Computed values

formula	symmetry	system	theory	remark	result
GeSi2N4	P2_1/m	(001)-plane biaxial strain: +1.6%	GFN1-xTB (tight binding)	-	strain energy per atom 5.565 meV/atom; average in-plane normal stress (+ tensile, − compressive) 4.677 GPa
Hf2ZrS6	C2/m	(001)-plane biaxial strain: -0.5%	PET-OMAD-S+D3(BJ) (machine-learned potential)	-	strain energy per atom 0.538 meV/atom; average in-plane normal stress (+ tensile, − compressive) -0.821 GPa
InGaN2	P3m1	-3% uniaxial strain along [11-20], other dimensions held	GFN1-xTB (tight binding)	-	strain energy per atom 6.028 meV/atom; uniaxial stress (tension positive) -4.399 GPa
ordered Hf0.5Zr0.5MoN2	P-6m2	ε_biax = +2% in the (0001) plane, all other strains zero	GGA-PBE	-	strain energy per atom 16.99 meV/atom; average in-plane normal stress (+ tensile, − compressive) 11.97 GPa
MgCoO2	Pmn2_1	ε_biax = +2% in the (010) plane, all other strains zero	GGA-PBEsol	doubtful	strain energy per atom 7.608 meV/atom
TaVP2	C2	-0.5% biaxial strain in the (001) plane	PET-OMAD-S (machine-learned potential)	-	strain energy per atom 0.994 meV/atom; average in-plane normal stress (+ tensile, − compressive) -2.252 GPa
Cs2SnBrClI4	I4mm	(001)-plane biaxial strain: +1.5%	PET-OMat-S+D3(BJ) (machine-learned potential)	-	strain energy per atom 0.887 meV/atom; average in-plane normal stress (+ tensile, − compressive) 0.231 GPa
In2GaP3	Imm2	[010], [001] shear strain component = +2.25%	MACE-MPA-0 (machine-learned potential)	-	strain energy per atom 1.715 meV/atom; shearing stress 0.988 GPa
ordered Cd0.5Hg0.5ZrS3	R32	(0001)-plane biaxial strain: -0.8%	PET-OMAD-S (machine-learned potential)	-	strain energy per atom 1.199 meV/atom; average in-plane normal stress (+ tensile, − compressive) -1.053 GPa
PdNi3Sn2Si2	Pm	-0.5% biaxial strain in the (001) plane	PET-OMAD-S (machine-learned potential)	-	strain energy per atom 0.386 meV/atom; average in-plane normal stress (+ tensile, − compressive) -0.819 GPa
YCo3	R-3m	(0001)-plane biaxial strain: -2.4%	PET-OMat-S (machine-learned potential)	-	strain energy per atom 10.91 meV/atom; average in-plane normal stress (+ tensile, − compressive) -5.527 GPa
thortveitite-type In2Ge2O7	C2/m	+1% [001] uniaxial strain	PBE+D3(BJ)	-	strain energy per atom 0.484 meV/atom; uniaxial stress (tension positive) 1.294 GPa